compound, case, functional, remark, result
otherwise H-terminated Ge(001)-2×1 with −1.5% in-plane strain, "reaction Cl* + H* → HCl(g) (recombinative desorption) at neighbouring atoms of two dimers in one row (Ge-Cl and Ge-H), 2.48 nm² surface cell", r2SCAN+rVV10, not checked against measurements, "reaction energy (to the separated products) 2.36 eV; reaction energy (to the adsorbed products, before desorption) 2.12 eV; desorption energy of the gaseous product 0.24 eV"
reaction MoO(acac)2* → MoO(acac)* + acac* on Mo(111), acac: acetylacetonate, rev-vdW-DF2, this method puts whole depositions too far uphill, reaction energy (each species adsorbed separately) -0.48 eV
CH₂CCHC* → CHCCHC* + H* step on a θ-CuAl₂(101) slab with mixed Al/Cu termination, -, r2SCAN+rVV10//rev-vdW-DF2, not checked against measurements, reaction energy (each species adsorbed separately) 0.60 eV
reaction Al(dmap)Cl* → AlCl* + dmap* on Al-terminated Ni2Al3(10-11), dmap: 1-dimethylamino-2-propoxide, RPBE//rev-vdW-DF2, this method puts whole depositions too far uphill, reaction energy (each species adsorbed separately) -0.19 eV
"SiI₃_ad → SiI₂_ad + I_ad on TiSi₂(021) (C49 phase, Si termination, axes b > c > a)", -, rev-vdW-DF2, not checked against measurements; the surface itself rearranges; an adsorbate has partly split, reaction energy (each species adsorbed separately) -0.56 eV
dissociation of adsorbed NiCl₂ into adsorbed NiCl and Cl on Ni/Si-terminated NiSi(010) (b < a < c setting), -, optB88-vdW//rev-vdW-DF2, this method puts whole depositions too far uphill, reaction energy (each species adsorbed separately) -0.56 eV
cleavage of Si₂H₆* to 2 SiH₃* on Si-terminated tetragonal MoSi₂(112) at 6.5 nm⁻² Br precoverage, surface cell area 1.24 nm², r2SCAN+rVV10//rev-vdW-DF2, "not checked against measurements; the surface itself rearranges; the layer rearranges into a higher form than its reference, and a lower one may exist; the layer has a lower arrangement that the search missed", reaction energy (each species adsorbed separately) 0.03 eV
β-Si₃N₄(0001) with surface group densities of 6.0 nm⁻² for NH₂ and 6.0 nm⁻² for NH, "etch step (*N)2(*NH)SiH + HCl(g) → (*N)2(*NH)SiCl + H2(g) (HCl replacing H), 1.50 nm² surface cell", RPBE//r2SCAN+rVV10, not checked against measurements, "reaction energy (from the separated reactants to the separated products) -0.65 eV; reaction energy (from the separated reactants to the adsorbed products, before desorption) -0.64 eV; desorption energy of the gaseous product 0.00 eV"